DFT results

[HSE06 on r2SCAN+rVV10 geometries] M-phase (P21/c) ZrO2 (100) film with 3 layers of metal ions and vacuum on both sides, before adsorption (remark: not checked against measurements; the k-mesh can miss a band edge): electron affinity (from the bulk band edge, face with the higher vacuum level) = 3.47 eV, electron affinity (from the bulk band edge, face with the lower vacuum level) = 2.23 eV
[one-shot HSE06 on r2SCAN+rVV10 orbitals and geometries] t-HfO2 (101) slab in vacuum (P42/nmc, 5 cation layers), indices for (a, b, c) = (3.6, 3.6, 5.2) Å, 5 H2O(ads) per 45 Å² on each side (remark: not checked against measurements; it may have no barrier to the lower form; some molecules are loosely bound and turn easily; sensitive to the arrangement of H; only metastable; the k-mesh can miss a band edge): electron affinity (from the bulk band edge, mean of both faces) = 1.45 eV
[HSE06 on r2SCAN+rVV10 geometries] substrate-free Hf0.5Zr0.5O2 film with a thickness of 6 cation layers, cut parallel to the (001) plane of the polar Pca21 crystal, spontaneous polarization along c, Hf/Zr/Hf/Zr plane sequence, 1 OH⁻/26 Å² added to the + face, 1 H⁺/26 Å² to the − face (remark: not checked against measurements; sensitive to the arrangement of H; the k-mesh can miss a band edge): electron affinity (from the bulk band edge, polarization's positive face) = 1.85 eV, electron affinity (from the bulk band edge, polarization's negative face) = 1.65 eV